First-principles data

formula  symmetry  system  functional  remark  result  experiment
hexagonal Sn2In3RhLa3  #189  -  DFT-r2SCAN  -  energy of formation -0.82 eV per atom  -
Zr4TaN4  I4/m  neutral Ta vacancy, 36-atom cell  DFT-PBEsol  -  density of states within about 0.4 eV of the Fermi level 0.322 states/eV per atom  -
monoclinic W2Ti2C3  #12  (010) slab, 7.6 Å slab  DFT-PBEsol  -  work function 3.79 eV  -
orthorhombic TiSiGe  #43  (010) slab, 4.3 Å slab  DFT (LDA)  doubtful: it includes the strain energy of another functional's geometry  surface energy 1.86 J/m²  -
ZrNi2In5  I4/mmm  (100) surface, 8.6 Å film  DFT (LDA)  -  calculated band gap 0.00 eV  -
monoclinic ZnSr2PAs  #11  (100) slab, 21.1 Å slab  PBEsol+D3(BJ)  -  electron affinity 2.01 eV  -
wurtzite magnesium selenide  -  Bi incorporated on the Mg sublattice, 1 in every 24 substituted  DFT (LDA)  -  calculated widest gap near the Fermi level 1.652 eV; calculated gap between filled and empty levels 0.210 eV  undoped MgSe (zinc blende, F-43m): band gap 4.05 eV (300 K)
trigonal NaKCsP  #164  (10-10) slab, 9.0 Å slab  r2SCAN+D3(BJ)  -  surface energy 0.36 J/m²  -